Simulation summary

MnTi3Zr2Sc2P4 (space group No. 35)
functional: r2SCAN
mean interatomic distance between manganese and its 5 nearest neighbouring atoms: 2.616 Å